Simulation summary

Ca4AlGa3O10 (Fmm2) was studied in DFT (LDA) (remark: doubtful: it includes the strain energy of another functional's geometry), where its excess enthalpy over a mechanical mixture of Fmmm Ca2Al2O5 and Fmmm Ca2Ga2O5 equals 10.76 meV/atom.